DFT results

compound, space group, observed, functional, result
La4As3, I-43d, -, "r²SCAN, harmonic", "r2SCAN-calculated lowest optical vibrational frequency at Γ (minus sign for imaginary modes) 61 cm-1; highest Γ-point phonon frequency without LO-TO splitting (r2SCAN) 171 cm-1; lowest r2SCAN phonon frequency at zone-boundary points q = G/2 (negative if imaginary) 47 cm-1; wavenumber of the largest imaginary mode at the r²SCAN level (written as negative, 0 if absent) 0 cm-1; highest phonon frequency calculated with r2SCAN 171 cm-1; r²SCAN mean phonon frequency 108 cm-1"
SbTeSe4, P2/m, -, "r²SCAN+rVV10, harmonic", "r2SCAN-calculated lowest optical vibrational frequency at Γ (minus sign for imaginary modes) 51 cm-1; highest Γ-point phonon frequency without LO-TO splitting (r2SCAN) 237 cm-1; lowest r2SCAN phonon frequency at zone-boundary points q = G/2 (negative if imaginary) 19 cm-1; wavenumber of the largest imaginary mode at the r²SCAN level (written as negative, 0 if absent) 0 cm-1; highest phonon frequency calculated with r2SCAN 239 cm-1; r²SCAN mean phonon frequency 112 cm-1"
In3GaO6, R-3, -, "r²SCAN, harmonic", "r2SCAN-calculated lowest optical vibrational frequency at Γ (minus sign for imaginary modes) 104 cm-1; highest Γ-point phonon frequency without LO-TO splitting (r2SCAN) 674 cm-1; lowest r2SCAN phonon frequency at zone-boundary points q = G/2 (negative if imaginary) 75 cm-1; wavenumber of the largest imaginary mode at the r²SCAN level (written as negative, 0 if absent) 0 cm-1; highest phonon frequency calculated with r2SCAN 677 cm-1; r²SCAN mean phonon frequency 339 cm-1"
cubic Ba2HfTiO6, "Fm-3m, cubic", -, "r²SCAN+rVV10, harmonic", "r2SCAN-calculated lowest optical vibrational frequency at Γ (minus sign for imaginary modes) 126 cm-1; highest Γ-point phonon frequency without LO-TO splitting (r2SCAN) 797 cm-1; lowest r2SCAN phonon frequency at zone-boundary points q = G/2 (negative if imaginary) 93 cm-1; wavenumber of the largest imaginary mode at the r²SCAN level (written as negative, 0 if absent) 0 cm-1; highest phonon frequency calculated with r2SCAN 797 cm-1; r²SCAN mean phonon frequency 301 cm-1"
cubic Cd24Be7SnSe32, "P-43m, cubic", -, "r²SCAN+rVV10, harmonic", r2SCAN-calculated lowest optical vibrational frequency at Γ (minus sign for imaginary modes) -5 cm-1; highest Γ-point phonon frequency without LO-TO splitting (r2SCAN) 458 cm-1; lowest r2SCAN phonon frequency at zone-boundary points q = G/2 (negative if imaginary) 4 cm-1; highest phonon frequency calculated with r2SCAN 462 cm-1
monoclinic Sr4Nb5O15, "C2/m, monoclinic", -, "r²SCAN, harmonic", "r2SCAN-calculated lowest optical vibrational frequency at Γ (minus sign for imaginary modes) 64 cm-1; highest Γ-point phonon frequency without LO-TO splitting (r2SCAN) 753 cm-1; lowest r2SCAN phonon frequency at zone-boundary points q = G/2 (negative if imaginary) -59 cm-1; wavenumber of the largest imaginary mode at the r²SCAN level (written as negative, 0 if absent) -59 cm-1; highest phonon frequency calculated with r2SCAN 819 cm-1"
Ge, -, "highest zone-centre phonon 300.6 cm⁻¹ (diamond, Raman)", "r²SCAN, harmonic", "r2SCAN-calculated lowest optical vibrational frequency at Γ (minus sign for imaginary modes) 297 cm-1; highest Γ-point phonon frequency without LO-TO splitting (r2SCAN) 297 cm-1; lowest r2SCAN phonon frequency at zone-boundary points q = G/2 (negative if imaginary) 64 cm-1; wavenumber of the largest imaginary mode at the r²SCAN level (written as negative, 0 if absent) 0 cm-1; highest phonon frequency calculated with r2SCAN 297 cm-1; r²SCAN mean phonon frequency 191 cm-1"
pyrite-type ZnSe2, -, -, "r²SCAN+rVV10, harmonic", "r2SCAN-calculated lowest optical vibrational frequency at Γ (minus sign for imaginary modes) 60 cm-1; highest Γ-point phonon frequency without LO-TO splitting (r2SCAN) 275 cm-1; lowest r2SCAN phonon frequency at zone-boundary points q = G/2 (negative if imaginary) 54 cm-1; wavenumber of the largest imaginary mode at the r²SCAN level (written as negative, 0 if absent) 0 cm-1; highest phonon frequency calculated with r2SCAN 275 cm-1; r²SCAN mean phonon frequency 137 cm-1"
cubic Zr2IrZn, "Fm-3m, cubic", -, "r²SCAN, harmonic", "r2SCAN-calculated lowest optical vibrational frequency at Γ (minus sign for imaginary modes) 72 cm-1; highest Γ-point phonon frequency without LO-TO splitting (r2SCAN) 190 cm-1; lowest r2SCAN phonon frequency at zone-boundary points q = G/2 (negative if imaginary) -81 cm-1; wavenumber of the largest imaginary mode at the r²SCAN level (written as negative, 0 if absent) -81 cm-1; highest phonon frequency calculated with r2SCAN 245 cm-1"
orthorhombic ZnAlON, "Pmc2_1, orthorhombic", -, "r²SCAN, harmonic", "r2SCAN-calculated lowest optical vibrational frequency at Γ (minus sign for imaginary modes) 106 cm-1; highest Γ-point phonon frequency without LO-TO splitting (r2SCAN) 779 cm-1; lowest r2SCAN phonon frequency at zone-boundary points q = G/2 (negative if imaginary) 87 cm-1; wavenumber of the largest imaginary mode at the r²SCAN level (written as negative, 0 if absent) 0 cm-1; highest phonon frequency calculated with r2SCAN 904 cm-1; r²SCAN mean phonon frequency 426 cm-1"
monoclinic PtCr2O8, "C2/m, monoclinic", -, "r²SCAN+rVV10, harmonic", "r2SCAN-calculated lowest optical vibrational frequency at Γ (minus sign for imaginary modes) 68 cm-1; highest Γ-point phonon frequency without LO-TO splitting (r2SCAN) 1079 cm-1; lowest r2SCAN phonon frequency at zone-boundary points q = G/2 (negative if imaginary) 27 cm-1; wavenumber of the largest imaginary mode at the r²SCAN level (written as negative, 0 if absent) 0 cm-1; highest phonon frequency calculated with r2SCAN 1096 cm-1; r²SCAN mean phonon frequency 437 cm-1"
cubic Zr3SnO8, "P-43m, cubic", -, "r²SCAN, harmonic", "r2SCAN-calculated lowest optical vibrational frequency at Γ (minus sign for imaginary modes) 117 cm-1; highest Γ-point phonon frequency without LO-TO splitting (r2SCAN) 726 cm-1; lowest r2SCAN phonon frequency at zone-boundary points q = G/2 (negative if imaginary) 61 cm-1; wavenumber of the largest imaginary mode at the r²SCAN level (written as negative, 0 if absent) 0 cm-1; highest phonon frequency calculated with r2SCAN 739 cm-1; r²SCAN mean phonon frequency 371 cm-1"